{"compound": "defect complex V_O + 2 H near the heterointerface of an amorphous Al2O3 film on amorphous InGa3Zn2O8", "system": "0.7 Å into the a-Al2O3 from interface 1", "method": "hybrid DFT (HSE06)", "remark": "one site in one model; a lower structure may be missing; the passivant doesn't stay bonded at the defect; binding against interstitial H probably comes from the glass's unlike sites, not an attraction; includes a wider rearrangement of the stack; an unsure charge correction; not checked against measurements", "Eb (positive = bound) vs. 2 isolated interstitial H atoms 4.1 Å into a-Al2O3, EF at midgap of a-InGa3Zn2O8 [eV]": 0.67}